DFT results

Within DFT (LDA), Na in Im-3m is found to have a computed energy band gap of 0.00 eV. Experimentally, it has a band gap of 0 eV (bcc, a metal, no gap).

monoclinic Sn4Zr3HfS16 in P2/m was studied in DFT-PBEsol, where its computed energy band gap equals 0.33 eV.

ZnHgTe2 in Cm was studied in HSE06@PBE, where its computed energy band gap equals 0.91 eV.

Within DFT-r2SCAN, the (11-20) face of rhombohedral NaHFCl in R3m (6.1 Å thick layer) is found to have a computed energy band gap of 5.64 eV.

The (0 0 1) face of γ-AlLiO2 (9.4 Å thick layer) was studied in HSE06@PBE, where its computed energy band gap equals 5.52 eV.

monoclinic SnGeSb4Te8 in Cm was studied in PBE+D3(BJ) (remark: doubtful: the gap is so narrow that the bands may be crossed or inverted), where its computed energy band gap equals 0.09 eV.

Within HSEsol, a 2D sheet of BiInBr6 is found to have a computed energy band gap of 3.89 eV.

Within DFT-HSE06, the (1 0 0) face of orthorhombic BiSbSe3 in Pnma (11.6 Å thick layer) is found to have a computed energy band gap of 1.50 eV.

Rb2Ca2Cl5Br in Cmmm was studied in PBE0, where its computed energy band gap equals 6.75 eV.

Within DFT-PBEsol, the (1 0 1) face of tetragonal BiY2O2 in I4/mmm (3.7 Å thick layer) is found to have a computed energy band gap of 0.00 eV. As measured, bulk BiY2O2 (I4/mmm) has a band gap of 0 eV (a metal, no gap).

A 2D sheet of rhombohedral In2SeS in R3m (N = 3 layers) was studied in DFT (LDA), where its computed energy band gap equals 0.87 eV.

monoclinic PtZrS2Se2 in Pm was studied in HSE06@PBE, where its computed energy band gap equals 0.98 eV.

A 2D sheet of monoclinic Ni2Cl3Br in C2/m (1L) was studied in r2SCAN+rVV10, where its computed energy band gap equals 1.95 eV.

A 2D sheet of monoclinic Hf2SSe2Te in Cm (N = 2 layers) was studied in DFT (LDA), where its computed energy band gap equals 0.00 eV.

A 2D sheet of ZnSiCl6 was studied in HSE06@PBE, where its computed energy band gap equals 5.34 eV.

monoclinic Ga3AlP3As in Cm was studied in HSE06@PBE, where its computed energy band gap equals 2.12 eV.